Computed values

## amorphous Si3N4 with 4.3 NH2 and 4.3 NH per nm², tricarbonyl(trimethylenemethane)ruthenium adsorbed on a full inhibitor layer of 1,2-ethanedithiol (bound by ethanedithiol + NH2* → C2H5S2* + NH3; 3.4 per nm²), less one molecule per cell,, 1.16 nm² cell
HSE06-D3(BJ)//r2SCAN+rVV10 results
remark: not checked against measurements; one patch of a glass that a learned potential made; the reference layer relaxed to a lower form; the slab has a lower form
E$_{ads}$ of the molecule (negative = bound): -0.83 eV

## bare Cu(111), reaction Ru(chd)(CO)3 → Ru(chd)(CO)2* + CO* (Ru(chd)(CO)3 = tricarbonyl(1,3-cyclohexadiene)ruthenium) at a full inhibitor layer of acetylacetone (enol) (bound by Hacac → C5H7O2* + ½ H2; 2.7 per nm²), less one molecule per cell,, 1.48 nm² cell, gas at 10 Pa
transition-state theory on optB88-vdW//r2SCAN+rVV10 results
remark: not checked against measurements; the inhibitors move aside, over an unknown barrier; the product can fall back, so it assumes a further step that takes 1 s; with estimated vibrations
log₁₀ of the net reaction rate per surface site (s⁻¹) at 150 °C, side reactions ignored: -0.3
log₁₀ of the net reaction rate per surface site (s⁻¹) at 250 °C, side reactions ignored: -2.8
log₁₀ of the net reaction rate per surface site (s⁻¹) at 350 °C, side reactions ignored: -4.7

## bare TiN(100), reaction Mo(CO)6 → Mo(CO)5* + CO* at a full inhibitor layer of ethanethiol (bound by EtSH → C2H5S* + ½ H2; 5.0 per nm²), 1.78 nm² cell, gas at 10 Pa
transition-state theory on optB88-vdW//r2SCAN+rVV10 results
remark: not checked against measurements; its electronic state is in doubt; the product can fall back, so it assumes a further step that takes 1 s; with estimated vibrations
log₁₀ of the net reaction rate per surface site (s⁻¹) at 150 °C, side reactions ignored: -22.1
log₁₀ of the net reaction rate per surface site (s⁻¹) at 250 °C, side reactions ignored: -20.1
log₁₀ of the net reaction rate per surface site (s⁻¹) at 350 °C, side reactions ignored: -19.3

## amorphous HfO$_2$ with 6.7 OH per 100 Å² of surface, reaction O-H* + HfCl4 → O-HfCl3* + HCl at a full inhibitor layer of isopropanol (bound by iPrOH + OH* → C3H7O* + H2O; 5.0 per nm²), in-plane cell area 1.19 nm²
HSE06-D3(BJ)//r2SCAN+rVV10 results
remark: not checked against measurements; from a constrained structure, not a true saddle; one patch of a glass that a learned potential made
apparent activation energy relative to the separated reactants: 1.81 eV
activation energy E$_a$ referenced to the adsorbed state: 2.39 eV
transition-state destabilization by the inhibitor (positive if raised), inhibited minus uninhibited surface at their respective best sites: 3.57 eV

## methyl-terminated amorphous SiO$_2$ with residual OH (2.8 Si-CH$_3$ and 1.4 OH per nm²), a model of SiOCH, reaction [C4H9O3P]H* + Ru(EtCp)(dmpd) → [C4H9O3P]Ru(EtCp)* + Hdmpd (Ru(EtCp)(dmpd) = (2,4-dimethylpentadienyl)(ethylcyclopentadienyl)ruthenium) at a full inhibitor layer of butylphosphonic acid (bound by BuPO3H2 + OH* → PC4H10O3* + H2O; 0.7 per nm²), 1.45 nm² slab cell, gas phase at 10 Pa
transition-state theory on optB88-vdW//r2SCAN+rVV10 results
remark: not checked against measurements; from a constrained structure, not a true saddle; one patch of a glass that a learned potential made; the slab may have a lower form; the top may be a constrained point on the way into the layer; with estimated vibrations
log₁₀ of the net reaction rate per surface site (s⁻¹) at 150 °C, side reactions ignored: -8.0
log₁₀ of the net reaction rate per surface site (s⁻¹) at 250 °C, side reactions ignored: -6.7
log₁₀ of the net reaction rate per surface site (s⁻¹) at 350 °C, side reactions ignored: -5.8

## hydroxylated monoclinic ZrO2(-111), with 4.5 bridging OH per nm², bis(acetylacetonato)dicarbonylruthenium adsorbed, 1.33 nm² cell
transition-state theory on rev-vdW-DF2//r2SCAN+rVV10 results
remark: not checked against measurements; crowded by its periodic images; includes a rearrangement of the surface; the adsorbed molecule has a nearly broken bond
Arrhenius activation energy E$_a$,des for desorption of the intact molecule, T = 250 °C: 1.56 eV
log10(k$_{des}$/s⁻¹) for molecular desorption at 150 °C: 2.9
log10(k$_{des}$/s⁻¹) for molecular desorption at 250 °C: 6.4
log10(k$_{des}$/s⁻¹) for molecular desorption at 350 °C: 8.8
log10(k$_{des}$/s⁻¹) for molecular desorption at 450 °C: 10.5

## bare C54-phase TiSi$_2$(001), bis(ethylbenzene)molybdenum adsorbed, in-plane cell area 1.57 nm²
transition-state theory on r2SCAN+rVV10 results
remark: not checked against measurements; a structure isn't fully relaxed; the adsorbed molecule has a nearly broken bond; the slab has a lower form
Arrhenius activation energy E$_a$,des for desorption of the intact molecule, T = 250 °C: 2.77 eV
log10 of the pre-exponential for desorption of the adsorbed molecule without reaction, in s⁻¹, at 250 °C: 19.8
log10(k$_{des}$/s⁻¹) for molecular desorption at 150 °C: -13.3
log10(k$_{des}$/s⁻¹) for molecular desorption at 250 °C: -6.9
log10(k$_{des}$/s⁻¹) for molecular desorption at 350 °C: -2.7
log10(k$_{des}$/s⁻¹) for molecular desorption at 450 °C: 0.4

## native oxide of Co metal (wurtzite CoO(0001) model, 5.7 bridging OH groups per nm²), Mo(C6H6)2 adsorbed, 1.40 nm² slab cell, gas phase at 10 Pa
transition-state theory on rev-vdW-DF2//r2SCAN+rVV10 results
remark: not checked against measurements; a structure isn't fully relaxed; this method nearly closes the oxide's gap
log10(equilibrium coverage) of the molecularly adsorbed species at 250 °C, as a fraction of sites and with reactions neglected: -7.1

## non-crystalline Ta$_2$O$_5$ with 4.7 OH nm⁻², on which O-H* + MoOF$_4$ → O-MoOF$_3$* + HF has taken place, reaction MoOF3* + H2 → MoHOF2* + HF, in-plane cell area 1.27 nm²
r2SCAN+rVV10 results
remark: an unconfirmed saddle; one patch of a glass that a learned potential made; the precursor's own reaction is doubtful; the slab has a lower form
Bader charge of the reacting Mo atom at the transition state: 2.78 e
Bader charge of the reacting F atom at the transition state: -0.72 e

## W(110) (clean surface), reaction C2F3O* + H2O → C2HF3O + OH* at a full inhibitor layer of CF3COOH (bound by CF3COOH → C2OF3* + O* + ½ H2; 3.4 per nm²), 1.48 nm² slab cell, gas phase at 10 Pa
transition-state theory on rev-vdW-DF2//r2SCAN+rVV10 results
remark: r2SCAN+rVV10 missed its lab check on layers' densities and losses; the loss may only thin the layer
log₁₀ of the net reaction rate per surface site (s⁻¹) at 150 °C, side reactions ignored: -1.2
log₁₀ of the net reaction rate per surface site (s⁻¹) at 250 °C, side reactions ignored: -0.2
log₁₀ of the net reaction rate per surface site (s⁻¹) at 350 °C, side reactions ignored: -0.1
log₁₀ of the net reaction rate per surface site (s⁻¹) at 450 °C, side reactions ignored: 0.0

## amorphous InGaZnO$_4$ with 6.9 OH per 100 Å² of surface, reaction O-H* + Ru(PhEt)(Et-chd) → O-Ru(PhEt)(Et-chd·H)* (Ru(PhEt)(Et-chd) = (1-ethyl-1,4-cyclohexadiene)(ethylbenzene)ruthenium), 1.16 nm² slab cell, gas phase at 10 Pa
transition-state theory on optB88-vdW//r2SCAN+rVV10 results
remark: r2SCAN+rVV10 missed its lab check on sticking probabilities; a lower path may exist; crowded by its periodic images; one patch of a glass that a learned potential made; the product can fall back, so it assumes a further step that takes 1 s; the slab has a lower form
log₁₀ of the net reaction rate per surface site (s⁻¹) at 150 °C, side reactions ignored: -4.1
log₁₀ of the net reaction rate per surface site (s⁻¹) at 250 °C, side reactions ignored: -5.7
log₁₀ of the net reaction rate per surface site (s⁻¹) at 350 °C, side reactions ignored: -7.4
log₁₀ of the net reaction rate per surface site (s⁻¹) at 450 °C, side reactions ignored: -8.7

## H–Si(110) (every top-layer Si singly H-terminated), reaction Si-H* + Hf(MeCp)2Me(OMe) → Si-Hf(MeCp)2Me* + MeOH (Hf(MeCp)2Me(OMe) = methoxo(methyl)bis(methylcyclopentadienyl)hafnium), in-plane cell area 1.25 nm²
HSE06-D3(BJ)//r2SCAN+rVV10 results
remark: r2SCAN+rVV10 missed its lab check on barriers; a lower path may exist; the saddle may be that of another motion
activation energy E$_a$ referenced to the adsorbed state: 2.03 eV
apparent activation energy relative to the separated reactants: 1.31 eV

## model Ru native oxide: disordered RuO$_2$ overlayer on Ru(0001), 3.8 OH per nm², reaction O-H* + Mo(NMe2)4 → O-Mo(NMe2)3* + HNMe2 (Mo(NMe2)4 = tetrakis(dimethylamido)molybdenum), 1.57 nm² slab cell, gas phase at 10 Pa
transition-state theory on optB88-vdW//r2SCAN+rVV10 results
remark: r2SCAN+rVV10 missed its lab check on sticking probabilities; a lower path may exist; its electronic state is in doubt; one patch of a glass that a learned potential made
log k$_b$ (base 10, backward reaction, s⁻¹) at 250 °C: 10.4
log10 of the fraction of impinging molecules that react at 250 °C: 0.0

## bare TaN(100), cubic phase, distorted, reaction MoCl5 → MoCl4* + Cl* at a full inhibitor layer of 3-hexyne (bound by hexyne → C6H9* + ½ H2; 3.2 per nm²), 1.54 nm² slab cell, gas phase at 10 Pa
transition-state theory on optB88-vdW//r2SCAN+rVV10 results
remark: not checked against measurements; each molecule is taken to wait as the bound ion; from a constrained structure, not a true saddle; its electronic state is in doubt; the adsorbed precursor is ionized, so this holds only at about one per cell; the ideal slab's distortion is peculiar to this cell; the inhibitors move aside, over an unknown barrier; the top may be a constrained point on the way into the layer; with estimated vibrations
E$_a$(from adsorbed state, 400 °C) in the Arrhenius rate law: 1.96 eV
log k (base 10, k in s⁻¹) for the surface reaction from the adsorbed state at 400 °C: -4.2
log10 of the forward turnover frequency in s⁻¹ at 400 °C, neglecting the reverse reaction: -5.4

## Ru(0001) (clean surface), reaction HfCl4 → HfCl4* (between the inhibitors) at a full inhibitor layer of ethanol (bound by EtOH → C2H5O* + ½ H2; 5.7 per nm²), in-plane cell area 1.57 nm²
optB88-vdW//r2SCAN+rVV10 results
remark: not checked against measurements; the inhibitors move aside, over an unknown barrier; the top may be a constrained point on the way into the layer
activation energy E$_a$ referenced to the adsorbed state: 0.25 eV

## amorphous Al$_2$O$_3$ with 7.2 OH per 100 Å² of surface, Mo(CO)6 adsorbed on a full inhibitor layer of trimethoxy(phenyl)silane (bound by SiPh(OMe)3 + H* → SiC8H11O2* + CH4O; 1.8 per nm²), in-plane cell area 1.11 nm²
transition-state theory on optB88-vdW//r2SCAN+rVV10 results
remark: not checked against measurements; one patch of a glass that a learned potential made; the slab has a lower form; with estimated vibrations
Arrhenius activation energy E$_a$,des for desorption of the intact molecule, T = 250 °C: 0.66 eV
log10(k$_{des}$/s⁻¹) for molecular desorption at 150 °C: 8.6
log10(k$_{des}$/s⁻¹) for molecular desorption at 250 °C: 10.1
log10(k$_{des}$/s⁻¹) for molecular desorption at 350 °C: 11.1

## hydroxylated wurtzite ZnO(0001) (5.6 bridging OH/nm²), reaction O-H* + Hf(NEtMe)4 → O-Hf(NEtMe)3* + HNEtMe (Hf(NEtMe)4 = tetrakis(ethylmethylamido)hafnium), in-plane cell area 1.08 nm²
rev-vdW-DF2//r2SCAN+rVV10 results
remark: r2SCAN+rVV10 missed its lab check on barriers; crowded by its periodic images; other bonds change too; the polar slab has an unscreened field
apparent activation energy relative to the separated reactants: -2.19 eV

## Co(0001) (clean surface), reaction RuCpEt(CO)2 → C9H9O2Ru* + H* (by C-H scission; RuCpEt(CO)2 = dicarbonyl(cyclopentadienyl)(ethyl)ruthenium), in-plane cell area 0.84 nm²
rev-vdW-DF2//r2SCAN+rVV10 results
remark: not checked against measurements
ΔE$_{rxn}$ (separated reactants → adsorbed products): -1.94 eV

## hydroxylated hexagonal La2O3(0001), with 10.0 OH per nm², reaction HfCl4 → HfCl3* + Cl* at a full inhibitor layer of aniline (bound by aniline + OH* → C6H6N* + H2O; 3.3 per nm²), less one molecule per cell,, 1.20 nm² cell
r2SCAN+rVV10 results
remark: not checked against measurements; other bonds change too; the inhibitors move aside, over an unknown barrier; the slab has a lower form; the surface has many forms, and lower ones may exist
ΔE$_{rxn}$ (separated reactants → adsorbed products): -2.32 eV

## NiSi(010) (bare, space group Pnma, shortest axis b), reaction [C4H9S]* + Ru(EtCp)2 → EtCp* + [C4H9S]Ru(EtCp) (Ru(EtCp)2 = bis(ethylcyclopentadienyl)ruthenium) at a full inhibitor layer of butanethiol (bound by BuSH → C4H9S* + H*; 4.4 per nm²), less one molecule per cell,, in-plane cell area 1.13 nm²
r2SCAN+rVV10 results
remark: not checked against measurements; the reference layer relaxed to a lower form; the slab has a lower form
ΔE$_{rxn}$ (separated reactants → separated products): 2.40 eV

## Ge(100) (2×1) reconstructed surface with every dimer atom capped by one H, reaction Ge-H* + MoF6 → Ge-MoF5* + HF, in-plane cell area 1.28 nm²
optB88-vdW//r2SCAN+rVV10 results
remark: not checked against measurements
ΔE$_{rxn}$ (separated reactants → separated products): -0.05 eV

## amorphous WO$_3$ with 4.1 × 10¹⁴ OH/cm² (model of W native oxide), MoO2Cl2 adsorbed on a full inhibitor layer of butylphosphonic acid (bound by BuPO3H2 + OH* → PC4H10O3* + H2O; 1.4 per nm²), less one molecule per cell,, in-plane cell area 1.46 nm²
HSE06-D3(BJ)//r2SCAN+rVV10 results
remark: not checked against measurements; one patch of a glass that a learned potential made
E$_{ads}$ of the molecule (negative = bound): -0.95 eV

## Rh(111) (clean surface), reaction [C4H9S]* + MoCl5 → Cl* + [C4H9S]MoCl4 at a full inhibitor layer of butanethiol (bound by BuSH → C4H9S* + ½ H2; 7.0 per nm²), 0.99 nm² slab cell, gas phase at 10 Pa
transition-state theory on r2SCAN+rVV10 results
remark: not checked against measurements; a surface atom is drawn up, over an unknown barrier; an inhibitor lifts off the surface, over an unknown barrier; from a constrained structure, not a true saddle; r2SCAN+rVV10's magnetism here may be an artefact; the adsorbed precursor is ionized, so this holds only at about one per cell; the final products' energy is unknown; with estimated vibrations
log₁₀ of the net reaction rate per surface site (s⁻¹) at 250 °C, side reactions ignored: -29.6
log₁₀ of the net reaction rate per surface site (s⁻¹) at 400 °C, side reactions ignored: -23.4
log₁₀ of the net reaction rate per surface site (s⁻¹) at 550 °C, side reactions ignored: -19.3

## Mo(110) (clean surface), dicarbonyl(methylcyclopentadienyl)(nitrosyl)molybdenum adsorbed on a full inhibitor layer of aniline (bound by aniline → C6H6N* + ½ H2; 2.6 per nm²), less one molecule per cell,, in-plane cell area 1.54 nm²
rev-vdW-DF2//r2SCAN+rVV10 results
remark: not checked against measurements; the adsorbed molecule has taken so much charge that it has all but reacted
E$_{ads}$ of the molecule (negative = bound): -5.66 eV